Calculated properties

triclinic ZrAuGaSn [P-1, No. 2] | DFT-HSE06 | theoretical band gap: 0.00 eV